Computed values

Compound & Symmetry & Method & Remark & Result & measured \\
\hline
trigonal elemental selenium & - & rev-vdW-DF2 & doubtful: it relaxed to a cell whose proportions differ from the given one's by over 8%; without LO-TO splitting & highest phonon wavenumber at q = 0 (without LO–TO splitting) 197 1/cm & highest zone-centre phonon 237 cm⁻¹ (trigonal, A1 Raman) \\
SrCaCoMoO₆ & P4/n, #85 & SevenNet-l3i5 (machine-learned potential) & - & Γ-point frequency of the computational cell's topmost phonon branch 781.4 1/cm; configurational energy (I4̄ ordering taken as zero) 1.264 meV/atom & - \\
PtNiCuAl & Pmmm, #47 & LDA & - & ΔE_f -0.60 eV atom⁻¹ & - \\
Sn₂ZnBi₂ & I4/mmm, #139 & PBEsol & without LO-TO splitting & highest phonon wavenumber at q = 0 (without LO–TO splitting) 184 1/cm & - \\